First-principles data

We ran PBEsol on GeO8SiSn2 [I-4m2, No. 119] (remark: without LO-TO splitting) and found that its maximum zone-center phonon frequency (no LO-TO splitting) is 953 cm-1. When Sc2Se2Te [R3m, No. 160] is calculated with rVV10 (remark: without LO-TO splitting), the maximum zone-center phonon frequency (no LO-TO splitting) is 265 cm-1. When B2GaIn2N5 [Cm, No. 8] is calculated with PET-MAD-S 1.6 (machine-learned potential) (remark: without LO-TO splitting), the maximum zone-center phonon frequency (no LO-TO splitting) is 1042 cm-1. We ran PET-OMat-S (machine-learned potential) on Y4Sc3 [I4/mmm] (remark: without LO-TO splitting) and found that its maximum zone-center phonon frequency (no LO-TO splitting) is 179 cm-1. We ran PBEsol on BaTiSe3 [P3m1] (+4.5% shear strain between [0001] and [11-20]) (remark: without LO-TO splitting) and found that its maximum zone-center phonon frequency (no LO-TO splitting) is 295 cm-1. We ran SevenNet-l3i5 (machine-learned potential) on Zr4C2AsO [R-3m] (remark: without LO-TO splitting) and found that its maximum zone-center phonon frequency (no LO-TO splitting) is 533 cm-1. When Cr3FeHf2 [R-3m, No. 166] is calculated with MACE-MPA-0 (machine-learned potential) (remark: without LO-TO splitting), the maximum zone-center phonon frequency (no LO-TO splitting) is 323 cm-1. When AlBGa2N4 [P-6m2, No. 187] is calculated with SevenNet-0 (machine-learned potential) (remark: doubtful: it relaxed to a cell whose proportions differ from the given one's by over 8%; without LO-TO splitting), the maximum zone-center phonon frequency (no LO-TO splitting) is 927 cm-1. When AgSnU [P63/mmc, No. 194] is calculated with PBEsol (remark: without LO-TO splitting), the maximum zone-center phonon frequency (no LO-TO splitting) is 156 cm-1. When TiAuIn2 [P4/mmm] is calculated with MACE-MPA-0 (machine-learned potential) (remark: without LO-TO splitting), the maximum zone-center phonon frequency (no LO-TO splitting) is 178 cm-1. When BaCd2Rh3 [P6/mmm, No. 191] is calculated with PET-OMAD-S (machine-learned potential) (remark: without LO-TO splitting), the maximum zone-center phonon frequency (no LO-TO splitting) is 236 cm-1. When MgPbS2 [I-42d, No. 122] is calculated with PET-MAD-S 1.6 (machine-learned potential) (remark: without LO-TO splitting), the maximum zone-center phonon frequency (no LO-TO splitting) is 337 cm-1. When CdO3Pb [R-3, No. 148] is calculated with SevenNet-0 (machine-learned potential) (remark: without LO-TO splitting), the maximum zone-center phonon frequency (no LO-TO splitting) is 499 cm-1. When Al5Co2Ni2Pt [C2/m, No. 12] is calculated with PET-OMat-S (machine-learned potential) (remark: without LO-TO splitting), the maximum zone-center phonon frequency (no LO-TO splitting) is 361 cm-1. When GeSiO4 [Pmmm] is calculated with PBEsol (remark: without LO-TO splitting), the maximum zone-center phonon frequency (no LO-TO splitting) is 893 cm-1. We ran PBEsol on Al2As2Bi2GaIn [Cm, No. 8] (remark: without LO-TO splitting) and found that its maximum zone-center phonon frequency (no LO-TO splitting) is 312 cm-1. We ran SevenNet-l3i5 (machine-learned potential) on PtCu5Al4 [P3m1] (remark: without LO-TO splitting) and found that its maximum zone-center phonon frequency (no LO-TO splitting) is 320 cm-1. We ran SevenNet-l3i5 (machine-learned potential) on Cd7MgS7Se [R3m, No. 160] (remark: without LO-TO splitting) and found that its maximum zone-center phonon frequency (no LO-TO splitting) is 333 cm-1. We ran rVV10 on C23H12F3NO6Se4 [P-1, No. 2] (remark: without LO-TO splitting) and found that its maximum zone-center phonon frequency (no LO-TO splitting) is 3174 cm-1. When MnO6SeSr [P312, No. 149] is calculated with PBEsol (remark: without LO-TO splitting), the maximum zone-center phonon frequency (no LO-TO splitting) is 698 cm-1. We ran LDA on AuNiP [P4/nmm, No. 129] (remark: without LO-TO splitting) and found that its maximum zone-center phonon frequency (no LO-TO splitting) is 371 cm-1. We ran SevenNet-0 (machine-learned potential) on AlN2Ta2W [P21/m, No. 11] (remark: without LO-TO splitting) and found that its maximum zone-center phonon frequency (no LO-TO splitting) is 532 cm-1. We ran PBEsol on MoAl5 [R32] (remark: without LO-TO splitting) and found that its maximum zone-center phonon frequency (no LO-TO splitting) is 405 cm-1. When Ga4HgP4Te [R3m, No. 160] is calculated with MACE-MPA-0 (machine-learned potential) (remark: without LO-TO splitting), the maximum zone-center phonon frequency (no LO-TO splitting) is 352 cm-1.